Compound, Space group, Functional, Room-temperature resistivity [micro-ohm cm]
NiPtCuW, I-4m2, r2SCAN, 31